Simulation summary

Task: estimate the optB88-vdW//rev-vdW-DF2 result for the reaction H2O* → OH* + H* on Mo(321) precovered with 10.8 F per nm² (1.11 nm² cell) (remark: not checked against measurements).
Answer: reaction energy relative to isolated adsorbed species, without coadsorbate interactions -0.76 eV

Task: estimate the r²SCAN+rVV10 result for a ferroelectric Pca2_1 Hf₀.₅Zr₀.₅O₂(001) film sandwiched between Mo(110) electrodes under short-circuit conditions (8 cation planes thick, ordered alloy, bcc Mo strained to fit the film, single domain, polarization counted from cubic fluorite, with Ge in place of all the outermost cations at its top interface, polarized away from the top interface) (remark: not checked against measurements; the film became distorted at an interface).
Answer: mean bulk cation–anion polar displacement along the out-of-plane direction 0.29 angstrom

Task: estimate the r²SCAN result for a Ga atom (bonded to 4 O; 3.08 Å from the defect) at an O vacancy (charge +2; the missing O was bonded to 1 Ga and 3 Zn; nearest metals Zn at 2.3 Å, Zn at 2.4 Å, Zn at 2.5 Å, Ga at 3.1 Å and Zn at 3.4 Å) in a-GaZnO (Ga:Zn = 1:5) (remark: not checked against measurements; a learned potential made the glass; includes a lasting rearrangement of the glass; without the cell's charged background, about 0.2 eV higher per unit of positive charge; with the core hole its sign may differ).
Answer: initial-state chemical shift of the Ga 1s binding energy from its mean in the defect-free film 0.30 eV and initial-state gallium 1s core-electron binding energy minus that of the same atom without the defect 0.26 eV

Q: What does PBEsol on HSE06 geometries give for a W-on-Ti substitution (WTi) in rutile titanium dioxide (#136) (charge 0, spin 1, about Cs symmetry, nucleus: Ti with 6 O at 1.88 to 2.01 Å, 2.89 Å from the atom with the most spin) (remark: not checked against measurements)?
A: The quadrupole coupling constant eQV_zz/h for titanium-47 is 20.3 MHz.

Q: What does r²SCAN give for Ta-site Zr in amorphous Ni₅₀Ta₅₀ (mean across local environments, one per site) (remark: a learned potential made the glass)?
A: The electrons lost by Zr according to Bader charge analysis is 1.19 e, the Bader volume of Zr is 13.5 Å³, the on-site magnetic moment of Zr is 0 μB and the NN distance around Zr is 2.52 angstrom.

Task: estimate the r²SCAN result for the Sr–N complex (SrHf–NO) in baddeleyite-type hafnium oxide (charge +3, on the O site with 3 Hf at 2.04 to 2.14 Å, atom: O with 1 N at 1.27 Å, 2 Hf at 2.24 to 2.63 Å and 1 Sr at 2.40 Å, 1.3 Å from the defect).
Answer: ground-state q_Bader(O) -0.72 e and change in O Bader charge relative to the perfect crystal 0.57 e

Q: What does r²SCAN give for GaSb (F-43m) with Cd replacing 3.12% of the Ga atoms (5.5×10²⁰ cm⁻³) (periodic dopant array, charge state q = 0, cell fixed to the undoped r2SCAN+rVV10 lattice, no SOC) (remark: the same calculation in HSE06 missed its lab check)?
A: The calculated energy gap change of the dopant-free host with an equal number of holes in a homogeneous neutralizing background is 0.001 eV, the absorption-edge blueshift for the pristine host with as many holes and a uniform compensating background is 0.487 eV, the optical effective mass for the same hole doping modelled by a uniform neutralising background instead of dopants is 0.321 m₀ and the unscreened plasma energy of the undoped host at the same hole concentration with a jellium background is 1.54 eV.

Task: estimate the GGA-PBEsol result for an ordered substitutional alloy with S occupying 1/16 of the Ge sites in germanium (Ge) (#227) (Ge₁₅S (F4̄3m), uncharged cell, pure shear stress on (111) along [112̄], other stresses zero) (remark: past the peak, where the crystal may have given way).
Answer: true shear stress at a shear strain of 28.4% 2.38 GPa

Q: What does PBEsol on r²SCAN geometries give for Zr on Si's site in Mo3Si (Pm-3n) (rich limits set by the pure elements or spontaneous vacancies, ignoring other compounds) (remark: not checked against measurements)?
A: The dissolution energy of Zr from bulk Zr (Mo-rich) is 1.30 eV and the dissolution energy of Zr from bulk Zr (Si-rich) is 2.78 eV.

Q: What does r²SCAN+rVV10 give for P42/nmc tetragonal HfO₂, Sc on 12.5% of cation sites, compensating O vacancies on 3.12% of O sites (polar-phase (001) in-plane lattice, ε∥ = 0%, this phase in its lowest-energy epitaxial orientation, single quasirandom Hf₂₈Sc₄O₆₂ supercell) (remark: this method missed its lab check; the tetragonal cell is distorted, and is tetragonal only on average)?
A: The relative energy (polar Pca2_1 film = 0) is 16.1 meV per formula unit.

Q: What does r²SCAN with HSE06 band edges give for an Ir-on-Al substitution (IrAl) in ordered In₀.₂₅Al₀.₇₅P (#215) (ordered structure, atoms exchanged with the bulk elements) (remark: not checked against measurements)?
A: The formation energy ΔEf with the Fermi level at the center of the bandgap is 2.58 eV and the defect charge state q (EF at midgap) is 0.00 e.

Q: What does rev-vdW-DF2//r²SCAN+rVV10 give for the reaction H2O(g) → O(surface) + H2(g) on O-adsorbed NiSi(010) (7.1 atoms/nm² on the bare surface, Pnma setting with b shortest) (surface unit cell of 1.13 nm²) (remark: not checked against measurements; a rebuilt layer, which a real surface needn't reach; the starting surface has a lower form)?
A: The mean ΔE_rxn from zero up to this coverage is -1.34 eV.

Task: estimate the rev-vdW-DF2 result for the elementary step RuHCl(CO)₃* + H* → RuCl(CO)₃* + H₂* on Al/Ru-terminated RuAl(110) (remark: this method missed its lab check; only an estimate, as no saddle converged).
Answer: reaction barrier referenced to the separately adsorbed reactants 1.38 eV

Task: estimate the ωB97X-D3(BJ) result for the gas-phase protolysis SiH(CH3)3 + HBr → SiBr(CH3)3 + H2.
Answer: reacting Si-H bond length in reactant 1 1.49 angstrom, MBO of the reacting Si–H bond in reactant 1 0.94, Hirshfeld partial charge on the Si atom of the first reactant 0.36 e, H–Br bond length (reacting bond, second reactant) 1.42 angstrom and Mayer bond order (MBO) of the reactive H–Br bond in the second reactant 0.99

Q: What does DLPNO-CCSD(T)/CBS//B3LYP-D4 plus ωB97M-V/SMD solvation give for the aqueous oxidation of the Si-H bond of SiH3-H by H2O2 with NH3 (3 further explicit waters, etchant at 1 mol/L, its parts already together, multistep oxidation) (remark: this method missed its lab check)?
A: The activation free energy at 25 °C (largest rise from the reactants or any earlier minimum) is 105.8 kJ/mol and the log₁₀(k_TST/s⁻¹) per bond (25 °C, [preassociated etchant] = 1 M) is -5.7.

Q: What does rev-vdW-DF2//r²SCAN+rVV10 give for the ligand transfer O* + PF5 → O-PF4* + F*, which hands F to a top Mg atom (originally bonded to 5 O) on bare MgO(100) (1.41 nm² cell) (remark: not checked against measurements; a halogen has also taken the site of a surface O)?
A: The lowest reaction energy found among the sites, separated reactants to product is -2.32 eV.

Q: What does r²SCAN-D4//ωB97X-D3(BJ) give for the gas-phase dissociative ionization e⁻ + SnH3(hmds) → SnH2(hmds)⁺ + H + 2 e⁻ (hmds: bis(trimethylsilyl)amido) (remark: not checked against measurements)?
A: The thermochemical threshold at 0 K is 9.53 eV.

Q: What does r²SCAN+rVV10 on rev-vdW-DF2 geometries give for an ordered monolayer of the alkyne C14H26 (R-C≡CH → RCC* + ½ H2, R = dodecyl) on bare Al(111) (4.15 molecules per nm², 2 per cell) (remark: not checked against measurements; a thicker slab binds a little more weakly)?
A: The grafting energy per molecule from the vapour onto the ungrafted surface (favourable when negative) is -1.43 eV.

Task: estimate the rev-vdW-DF2 result for a 4-atom In cluster on bare GaAs(110) (unreacted with the surface) (remark: the same calculation in r2SCAN+rVV10 missed its lab check; the flat form isn't level).
Answer: total energy difference, heaped or upright configuration minus flat-lying configuration 0.90 eV

Task: estimate the r²SCAN result for a Pt-on-Ta substitution (PtTa) in N2 Ta1 Ti1 (#141) (ordered phase of the alloy) (remark: not checked against measurements).
Answer: Pt impurity formation energy, referenced to bulk Pt and bulk Ta 4.24 eV

Q: What does HSE06 on r²SCAN+rVV10 geometries give for P42/nmc tetragonal HfO₂, Gd on 12.5% of cation sites, compensating O vacancies on 3.12% of O sites (polar-phase (001) in-plane lattice, ε∥ = 0%, this phase in its lowest-energy epitaxial orientation, single quasirandom Hf₂₈Gd₄O₆₂ supercell) (remark: the same calculation in r2SCAN+rVV10 missed its lab check; the tetragonal cell is distorted, and is tetragonal only on average)?
A: The relative energy (polar Pca2_1 film = 0) is 0.2 meV per formula unit.

Q: What does ωB97M-V/SMD//B3LYP-D4 give for the aqueous cleavage of the Si-O bond of Si(OH)2F-OSi(OH)3 (a cluster model of SiO2) by HF (1 further explicit water, etchant at 1 mol/L, an alternative to the lowest path found, associative path) (remark: this method missed its lab check)?
A: The activation free energy at 25 °C (largest rise from the reactants or any earlier minimum) is 57.5 kJ/mol.

Q: What does LAK on r²SCAN geometries give for an O atom (bonded to 1 In and 2 Ga at 1.83 to 2.18 Å) in amorphous oxide with a metal composition of In:Ga:Zn = 1:1:4 (defect-free, melt-quenched sample 6) (remark: such values missed their lab check; a learned potential made the glass)?
A: The ¹⁷O quadrupole coupling C_Q (eQV_zz/h) is 3.99 MHz.

Q: What does rev-vdW-DF2 give for SiCl₃ on Ni-terminated δ-Ni₂Si(100) (b < a < c setting) with 1.9 PF₃ nm⁻² preadsorbed (1.05 nm² surface supercell)?
A: The smallest bond length between Si of the adsorbate and Ni of the surface is 2.19 angstrom, the smallest bond length between Cl of the adsorbate and Ni of the surface is 2.32 angstrom and the maximum Cl–Si bond distance in the adsorbate is 2.20 angstrom.

Q: What does r²SCAN give for Ru substituting for Al at the coincidence interface of RhAl(110) with O-terminated α-quartz SiO2(0001) (one solute atom per 1.25 nm², matched at 10:6 surface cells, rotated by 0°, SiO2 strained by 0.9% and -1.1%) (remark: not checked against measurements; an idealized interface, with no sites tried inside the SiO2; the partner has distorted)?
A: The minimum segregation energy over all sites, relative to a substitutional site in bulk RhAl (negative if bound) is -0.36 eV.

Q: What does DD-PBE0 on HSE06 geometries give for the vacancy–Cd complex (VN–CdGa) in gallium nitride (GaN) (charge state +1, total spin 1/2, point group approx. Cs) (remark: this charge is never the stable one)?
A: The spin population summed over all Cd atoms is 0.17 electrons, the spin population summed over all Ga atoms is 0.45 electrons and the spin population summed over all N atoms is 0.38 electrons.

Task: estimate the DD-PBE0 on HSE06 geometries result for Hf on Al's site next to Mg on Al's site in wurtzite AlN (P63mc) (charge -1, spin 1/2, about Cs symmetry, nucleus: Al with 4 N at 1.87 to 1.90 Å, 5.27 Å from the atom with the most spin).
Answer: ²⁷Al CQ 2.20 MHz and integrated spin magnetization in the atom's Voronoi volume 0.009 electrons

Q: What does ωB97M-V/C-PCM//B3LYP-D4 with no outer waters and a literature proton hydration energy give for the loss of H⁺ from [TeO(H₃SiO₄)(OH)₄]⁻ to give [TeO₂(H₃SiO₄)(OH)₃]²⁻ in aqueous solution (ligand, in any protonation state: silicate) (remark: the same calculation in ωB97M-V/SMD missed its lab check)?
A: The dissociation constant (pKa, 25 °C) is 16.7.

Task: estimate the r²SCAN ΔSCF result for the Zn–Ge complex (ZnIn–GeIn) in c-indium oxide (charge 0, on the In site with 6 O at 2.18 Å and the In site with 6 O at 2.13 to 2.23 Å, atom: O with 1 Ge at 1.88 Å and 2 In at 2.15 to 2.21 Å, 1.9 Å from the defect) (remark: such values missed their lab check).
Answer: O 1s BE shift vs. pristine crystal -0.15 eV, O 1s BE shift due to initial-state effects, relative to the perfect lattice -0.22 eV and final-state term of the O 1s CLS (referenced to the defect-free bulk) 0.07 eV

Task: estimate the PBEsol on HSE06 geometries result for the F–F complex (FO–FO) in θ-alumina (charge +1, spin 1/2, on the O site with 3 Al at a mean 1.83 Å and the O site with 3 Al at a mean 1.79 Å, about C1 symmetry, nucleus: F with 3 Al at 1.85 to 2.12 Å, part of the defect, 1.85 Å from the atom with the most spin) (remark: this charge is never the stable one; in a test radical the isotropic part was over 25% off the all-electron value).
Answer: isotropic ¹⁹F hyperfine coupling constant 786 MHz and ¹⁹F dipolar hyperfine coupling T (A∥ = A_iso + 2T) 50.3 MHz

Q: What does r²SCAN+rVV10 give for the band of the Si-O stretch of OH bonded to Si (mixed with the motion of the slab's own bonds; one mode per cell) at the reacting site before the step O-H* + SiMe3(NMe2) → O-SiMe3* + HNMe2 on TMS-functionalized SiO₂(101) (α-cristobalite, 2.4 OTMS and 2.4 OH per nm²) (1.6 nm² supercell) (remark: one of several forms of this termination)?
A: The average bond length for the stretching mode is 1.623 angstrom, the Cartesian interatomic force constant along the bond is 27.7 eV/Å² and the band composition (share of the assigned motion) is 78 %.

Task: estimate the HSE06 on r²SCAN geometries result for a Ga atom (neighbours O at 1.82, 1.84 and 1.96 Å; nearest metal Zn at 2.72 Å; 1.62 Å from the defect) with the most spin in its sphere at an O vacancy with one H 2.3 Å away (charge 0; as H on metal; the missing O was bonded to 1 Ga and 2 Zn; the metals nearest to the vacant site are Ga at 1.6 Å, Zn at 2.0 Å, Zn at 2.7 Å, Ga at 3.0 Å and Ga at 3.7 Å) in a-InGaZnO₄ at a low density of 5.53 g/cm³ (remark: not checked against measurements; a learned potential made the glass; the structure isn't a minimum in HSE06; it may ionize in a larger cell; this method's Ga and In couplings were 30 to 70% too small in two measured radicals; the isotropic part lacks core polarization; this form is never the stable one in HSE06).
Answer: Fermi contact term of the ⁶⁹Ga nucleus 2512 MHz, smallest-magnitude principal value of the ⁶⁹Ga hyperfine tensor 2439 MHz, intermediate-magnitude ⁶⁹Ga A-tensor principal component 2440 MHz and ⁶⁹Ga hyperfine principal value (largest in magnitude) 2655 MHz